DFT results

Q: What does r²SCAN give for Fr2GaF5 (P4/mmm)?
A: The electrons per atom (filled shells, Ga 4s) is 0.4, the band centre from the valence band top (filled shells, Ga 4s) is -4.59 eV, the electrons per atom (filled shells, Ga 4p) is 0.6, the band centre from the valence band top (filled shells, Ga 4p) is -2.91 eV, the electrons per atom (filled shells, F 2p) is 5.7 and the band centre from the valence band top (filled shells, F 2p) is -1.13 eV.

Task: estimate the r2SCAN+U result for Fe-1212 (Cu₂FeO₇Sr₂Y) (No. 46).
Answer: electrons per atom (filled shells, O 2p) 5.2 and band centre from the valence band top (filled shells, O 2p) -2.57 eV

Q: What does r2SCAN+rVV10 give for BiIn₂Zn (No. 160)?
A: The electrons per atom (filled shells, Zn 3d) is 10, the band centre from the Fermi level (filled shells, Zn 3d) is -7.71 eV, the electrons per atom (filled shells, In 5s) is 1.4, the band centre from the Fermi level (filled shells, In 5s) is -5.10 eV, the electrons per atom (filled shells, In 5p) is 2.0 and the electrons per atom (filled shells, Bi 6s) is 1.7.

Q: What does r2SCAN+rVV10 give for Pu₂SbTe (No. 123)?
A: The electrons per atom (filled shells, Pu 6d) is 2.1, the electrons per atom (filled shells, Pu 5f) is 5.5, the band centre from the Fermi level (filled shells, Pu 5f) is -0.78 eV, the electrons per atom (filled shells, Sb 5s) is 1.4, the band centre from the Fermi level (filled shells, Sb 5s) is -8.90 eV and the electrons per atom (filled shells, Sb 5p) is 3.5.

Q: What does r2SCAN+U give for Br₈Pb₂PuTl (No. 10)?
A: The electrons per atom (filled shells, Tl 6s) is 2.0, the band centre from the valence band top (filled shells, Tl 6s) is -3.44 eV, the electrons per atom (filled shells, Tl 6p) is 0.8, the electrons per atom (filled shells, Pb 6s) is 2.0, the band centre from the valence band top (filled shells, Pb 6s) is -6.96 eV and the electrons per atom (filled shells, Pb 6p) is 1.3.

Task: estimate the r²SCAN result for AsAuNa₂ (No. 63).
Answer: electrons per atom (filled shells, Au 5d) 9.7, band centre from the valence band top (filled shells, Au 5d) -4.19 eV, electrons per atom (filled shells, As 4s) 1.7, band centre from the valence band top (filled shells, As 4s) -10.30 eV, electrons per atom (filled shells, As 4p) 4.4 and band centre from the valence band top (filled shells, As 4p) -1.97 eV

Task: estimate the r²SCAN result for AgCFeY₂ (No. 123).
Answer: electrons per atom (filled shells, Y 4d) 2.1, band centre from the Fermi level (filled shells, Y 4d) -2.21 eV, electrons per atom (filled shells, Fe 3d) 6.7, band centre from the Fermi level (filled shells, Fe 3d) -2.34 eV, electrons per atom (filled shells, Ag 4d) 9.7 and band centre from the Fermi level (filled shells, Ag 4d) -5.20 eV

Q: What does r²SCAN give for Au₂Mg₇Sn (No. 139)?
A: The electrons per atom (filled shells, Au 5d) is 9.8, the band centre from the Fermi level (filled shells, Au 5d) is -5.25 eV, the electrons per atom (filled shells, Sn 5s) is 1.8, the band centre from the Fermi level (filled shells, Sn 5s) is -7.60 eV, the electrons per atom (filled shells, Sn 5p) is 4.3 and the band centre from the Fermi level (filled shells, Sn 5p) is -2.70 eV.

Task: estimate the r²SCAN result for MgZn3Ga (P21/m).
Answer: electrons per atom (filled shells, Zn 3d) 10, band centre from the Fermi level (filled shells, Zn 3d) -8.00 eV, electrons per atom (filled shells, Ga 4s) 1.6, band centre from the Fermi level (filled shells, Ga 4s) -6.92 eV, electrons per atom (filled shells, Ga 4p) 3.4 and band centre from the Fermi level (filled shells, Ga 4p) -3.62 eV

Q: What does r2SCAN+U+rVV10 give for Cl₆FeK₃Na (No. 15)?
A: The electrons per atom (filled shells, K 3p) is 6.0, the band centre from the valence band top (filled shells, K 3p) is -12.30 eV, the electrons per atom (filled shells, Fe 3d) is 6.2, the band centre from the valence band top (filled shells, Fe 3d) is -3.43 eV, the electrons per atom (filled shells, Cl 3p) is 5.7 and the band centre from the valence band top (filled shells, Cl 3p) is -2.23 eV.

Task: estimate the r²SCAN result for AlNbZr (No. 139).
Answer: electrons per atom (filled shells, Zr 4d) 3.0, band centre from the Fermi level (filled shells, Zr 4d) -1.25 eV, electrons per atom (filled shells, Nb 4d) 4.3, band centre from the Fermi level (filled shells, Nb 4d) -1.75 eV, electrons per atom (filled shells, Al 3p) 2.3 and band centre from the Fermi level (filled shells, Al 3p) -1.85 eV

Q: What does r²SCAN give for Ga₈Ni₃Pt₂ (No. 65)?
A: The electrons per atom (filled shells, Ni 3d) is 8.9, the band centre from the Fermi level (filled shells, Ni 3d) is -2.32 eV, the electrons per atom (filled shells, Pt 5d) is 9.0, the band centre from the Fermi level (filled shells, Pt 5d) is -4.16 eV, the electrons per atom (filled shells, Ga 4s) is 1.1 and the band centre from the Fermi level (filled shells, Ga 4s) is -7.25 eV.